Calculated properties

Calculations on (001)-oriented polar orthorhombic HfO₂ (space group Pca2_1) between short-circuited (110)-oriented tungsten electrodes (8 cation planes thick, bcc W strained to fit the film, abrupt single-domain model, polarization counted from cubic fluorite, with 1/2 O added and 1/2 H added for each outermost cation at its top interface, polarized away from the top interface, at the interface that the polarization points away from) with r2SCAN+rVV10 (remark: not checked against measurements) yield a z(outermost O) − z(outermost cations) in the film (z pointing outward) of 1.81 angstrom.